A pair made of substitutional boron on the silicon site and substitutional gallium on the silicon site (B_Si–Ga_Si) in 4H-silicon carbide (4H polytype, charge -1, spin 1/2, on the hexagonal site of Si and the hexagonal site of Si, about C1 symmetry, nucleus: C with 3 Si at 1.85 to 1.87 Å and 1 Ga at 1.98 Å, 3.29 Å from the atom with the most spin) was studied in HSE06, where its ¹³C isotropic hyperfine parameter a_iso equals 6.44 MHz, its b(¹³C) (where A∥ = a + 2b) equals 7.06 MHz, its Voronoi spin population of the atom equals 0.063 electrons, its s-projected spin magnetization within the atom's PAW sphere equals 0.002 electrons and its p contribution to the site's PAW-sphere spin magnetisation equals 0.038 electrons.
A pair made of a substitutional nitrogen impurity and a substitutional sulfur impurity (N_C–S_C) in diamond (carbon) (charge +2, spin 1/2, about C3v symmetry, nucleus: C with 3 C at 1.52 to 1.53 Å and 1 S at 1.68 Å, 2.95 Å from the atom with the most spin, mean of 3 alike) was studied in DD-PBE0 on HSE06 geometries, where its ¹³C isotropic hyperfine parameter a_iso equals -6.02 MHz, its b(¹³C) (where A∥ = a + 2b) equals 1.46 MHz and its Voronoi spin population of the atom equals 0.006 electrons.